First-principles data

compound & symmetry & method & result \\
\hline
trigonal KGaPH & #156 & DFT-r2SCAN & Ga–H nearest-neighbor distance 1.63 angstrom; Ga–P nearest-neighbor distance 2.39 angstrom; K–H nearest-neighbor distance 2.56 angstrom \\
rhombohedral Sr4Te3 (strontium telluride) & #166 & r2SCAN+rVV10 & Sr–Te nearest-neighbor distance 3.31 angstrom \\
KLi2CuI4 & I-42m & r2SCAN+rVV10 & Cu–I nearest-neighbor distance 2.60 angstrom; Li–I nearest-neighbor distance 2.84 angstrom; K–I nearest-neighbor distance 3.47 angstrom \\
orthorhombic MgScZrS4 (magnesium scandium zirconium sulfide) & #74 & DFT-r2SCAN & Mg–S nearest-neighbor distance 2.42 angstrom; Sc–S nearest-neighbor distance 2.59 angstrom; Zr–S nearest-neighbor distance 2.59 angstrom \\
USe2Br2 & P-1 & r2SCAN+rVV10 & first-neighbor distance r(Se–Se) 2.33 angstrom; U–Br nearest-neighbor distance 2.87 angstrom \\
trigonal LiZnVF6 (lithium zinc vanadium fluoride) & #150 & r2SCAN+U & V–F nearest-neighbor distance 1.92 angstrom; Li–F nearest-neighbor distance 1.97 angstrom; Zn–F nearest-neighbor distance 2.00 angstrom \\
monoclinic Rb2La2NpS6 (rubidium lanthanum neptunium sulfide) & #12 & r2SCAN+rVV10 & Np–S nearest-neighbor distance 2.70 angstrom; La–S nearest-neighbor distance 2.88 angstrom; Rb–S nearest-neighbor distance 3.35 angstrom \\
tetragonal MgRh2Te (magnesium rhodium telluride) & #123 & DFT-r2SCAN & Mg–Rh nearest-neighbor distance 2.78 angstrom; Rh–Te nearest-neighbor distance 2.78 angstrom \\
trigonal Rb2PdC2 (rubidium palladium carbide) & #164 & DFT-r2SCAN & first-neighbor distance r(C–C) 1.26 angstrom; Pd–C nearest-neighbor distance 2.00 angstrom; Rb–C nearest-neighbor distance 3.15 angstrom \\
trigonal intermetallic TiV8Mo3 & #156 & DFT-r2SCAN & first-neighbor distance r(V–V) 2.44 angstrom; V–Mo nearest-neighbor distance 2.84 angstrom; Ti–V nearest-neighbor distance 2.88 angstrom \\
monoclinic LiPbAuSe2 (lithium lead gold selenide) & #13 & r2SCAN+rVV10 & Au–Se nearest-neighbor distance 2.42 angstrom; Li–Se nearest-neighbor distance 2.72 angstrom; Pb–Se nearest-neighbor distance 2.97 angstrom \\
monoclinic La6CO2N3 & #12 & DFT-r2SCAN & La–N nearest-neighbor distance 2.60 angstrom; La–C nearest-neighbor distance 2.65 angstrom; La–O nearest-neighbor distance 2.65 angstrom \\
monoclinic NdTbCl3 (neodymium terbium chloride) & #12 & r2SCAN+rVV10 & Tb–Cl nearest-neighbor distance 2.75 angstrom; Nd–Cl nearest-neighbor distance 2.78 angstrom \\
monoclinic TlScW2O8 (thallium scandium tungsten oxide) & #15 & DFT-r2SCAN & W–O nearest-neighbor distance 1.80 angstrom; Sc–O nearest-neighbor distance 2.12 angstrom; Tl–O nearest-neighbor distance 2.73 angstrom \\
hexagonal intermetallic Mg15Zn & #187 & DFT-r2SCAN & Mg–Zn nearest-neighbor distance 3.06 angstrom; first-neighbor distance r(Mg–Mg) 3.08 angstrom \\
tetragonal Ba2Cu3AuAs4 (barium copper gold arsenide) & #115 & DFT-r2SCAN & Cu–As nearest-neighbor distance 2.53 angstrom; Au–As nearest-neighbor distance 2.65 angstrom; Ba–As nearest-neighbor distance 3.39 angstrom \\
monoclinic Na2Ni2TiS4 (sodium nickel titanium sulfide) & #12 & DFT-r2SCAN & Ni–S nearest-neighbor distance 2.22 angstrom; Ti–S nearest-neighbor distance 2.47 angstrom; Na–S nearest-neighbor distance 2.88 angstrom \\
trigonal BaCaMgF6 (barium calcium magnesium fluoride) & #163 & DFT-r2SCAN & Mg–F nearest-neighbor distance 2.00 angstrom; Ca–F nearest-neighbor distance 2.24 angstrom; Ba–F nearest-neighbor distance 2.62 angstrom \\
trigonal CsPrGeI6 & #149 & r2SCAN+rVV10 & Ge–I nearest-neighbor distance 3.01 angstrom; Pr–I nearest-neighbor distance 3.14 angstrom; Cs–I nearest-neighbor distance 3.75 angstrom \\
orthorhombic intermetallic Y2Ag3 & #43 & DFT-r2SCAN & first-neighbor distance r(Ag–Ag) 2.78 angstrom; Y–Ag nearest-neighbor distance 3.01 angstrom \\
orthorhombic CuZnPdO4 (copper zinc palladium oxide) & #74 & r2SCAN+U & Cu–O nearest-neighbor distance 1.97 angstrom; Zn–O nearest-neighbor distance 1.97 angstrom; Pd–O nearest-neighbor distance 2.01 angstrom \\
trigonal NiFe2Br6Cl2 & #147 & r2SCAN+U+rVV10 & Fe–Cl nearest-neighbor distance 2.14 angstrom; Fe–Br nearest-neighbor distance 2.39 angstrom; Ni–Br nearest-neighbor distance 2.56 angstrom \\
rhombohedral intermetallic NbZn3Ga3 & #166 & DFT-r2SCAN & Nb–Ga nearest-neighbor distance 2.71 angstrom; first-neighbor distance r(Zn–Zn) 2.71 angstrom \\
tetragonal intermetallic La4ScIn5 & #123 & DFT-r2SCAN & Sc–In nearest-neighbor distance 3.12 angstrom; La–In nearest-neighbor distance 3.41 angstrom \\
LaZr4Se8 & R-3m & r2SCAN+rVV10 & Zr–Se nearest-neighbor distance 2.67 angstrom; La–Se nearest-neighbor distance 2.93 angstrom \\
TlNpH2Cl8 & P-1 & r2SCAN+rVV10 & H–Cl nearest-neighbor distance 1.30 angstrom; Np–Cl nearest-neighbor distance 2.49 angstrom; Tl–Cl nearest-neighbor distance 3.47 angstrom \\
monoclinic intermetallic Y3Pt7Ga4 & #12 & DFT-r2SCAN & Pt–Ga nearest-neighbor distance 2.46 angstrom; Y–Ga nearest-neighbor distance 2.97 angstrom; Y–Pt nearest-neighbor distance 2.99 angstrom \\
orthorhombic intermetallic Ni3Pt13 & #38 & DFT-r2SCAN & Ni–Pt nearest-neighbor distance 2.68 angstrom; first-neighbor distance r(Pt–Pt) 2.68 angstrom \\
tetragonal intermetallic Ni8Ir & #139 & DFT-r2SCAN & first-neighbor distance r(Ni–Ni) 2.45 angstrom; Ni–Ir nearest-neighbor distance 2.51 angstrom \\
monoclinic Ca2HfTiO6 (calcium hafnium titanium oxide) & #14 & DFT-r2SCAN & Ti–O nearest-neighbor distance 1.97 angstrom; Hf–O nearest-neighbor distance 2.07 angstrom; Ca–O nearest-neighbor distance 2.33 angstrom \\
monoclinic TlSrFe2Cl8 (thallium strontium iron chloride) & #12 & r2SCAN+U+rVV10 & Fe–Cl nearest-neighbor distance 2.21 angstrom; Sr–Cl nearest-neighbor distance 2.88 angstrom; Tl–Cl nearest-neighbor distance 3.21 angstrom \\
Sc6FeCo & I4/mmm & DFT-r2SCAN & Sc–Co nearest-neighbor distance 2.73 angstrom; Sc–Fe nearest-neighbor distance 2.73 angstrom; first-neighbor distance r(Sc–Sc) 2.97 angstrom \\